Simulation summary

## orthorhombic Cr1 Pd2 Ru6 in Immm
MS-B86bl results
remark: doubtful: it includes the strain energy of another functional's geometry
energy of mixing from CrRu8 and CrPd8 in the I4/mmm structure: 46.37 meV/atom